Within PBE+D3(BJ), WNbS4 (space group #187) ((0001) biaxial strain, ε = +1%) is found to have a calculated energy band gap of 0.0 eV.

Within HSE06@PBE, SnSiO4 (space group #51) (at 6 GPa) is found to have a calculated energy band gap of 4.5 eV.

Within DFT-PBEsol, PbSbO3 (space group Fm-3m) is found to have a mean atomic volume of 15 Å^3/atom.

V5CN4 (space group #166) (at 3 GPa) was studied in DFT-PBEsol, where its calculated energy band gap equals 0.0 eV.